At the r2SCAN+rVV10 level, a surface O atom (bonded to H and Si, and to Al of the adsorbate; 0.1 Å below the adsorbate-free surface's top heavy atom) beside the adsorbed product of the step O-AlEt2* + H2O → O-AlEt(OH)* + C2H6 (earlier: AlEt3 monomer binds at O-H and loses Et as C2H6) on (101) surface of α-cristobalite SiO2 with a single-silanol density of 4.9 nm⁻² (adsorbed at an areal density of 0.61/nm²) (remark: the product may have lower forms) shows a length of the O–H bond of 0.97 Å, a length of the O–Si bond of 1.69 Å and a length of the O-Al bond to the adsorbed species of 1.99 Å.